{"compound": "an isolated pair of neutral In and Te atoms", "system": "lowest electronic state found, classical scattering by the repulsive part of the potential, by centre-of-mass energy", "method": "scalar-relativistic CCSD(T)", "remark": "not checked against measurements", "elastic momentum-transfer cross section Q_m at 100 eV [Å²]": 5.54, "elastic momentum-transfer cross section Q_m at 300 eV [Å²]": 3.64}